Computed values

compound  symmetry  case  theory  result
LaRhNiSnAs  P4/nmm  (100) surface, 6.4 Å film  HSEsol  computed energy gap 0.00 eV
monoclinic Be₂HgZnTeSe₃  Cm  -  DFT (PBEsol)  reciprocal of the direction-averaged inverse hole effective mass 0.257 m_0; enthalpy of mixing ΔH_mix from the P3m1 end members Be₂HgZnTe₄ and Be₂HgZnSe₄ 30.18 meV per atom